Q: What does optB88-vdW//rev-vdW-DF2 give for the reaction Ti(C6H6)2* → Ti(cyclo[CCHCHCHCHCH])(C6H6)* + H* on Si-terminated C54-TiSi2(111) precovered with 3.9 N(CH3)2 per nm² (slab cell with a surface area of 1.82 nm²) (remark: the same calculation in rev-vdW-DF2 missed its lab check on clean surfaces' barriers; the surface itself rearranges; the layer rearranges into a higher form than its reference, and a lower one may exist; the search may have missed a lower arrangement of the layer)?
A: The activation barrier from the adsorbed reactant is 1.76 eV and the energy of the transition state relative to the gas-phase reactant is 1.04 eV.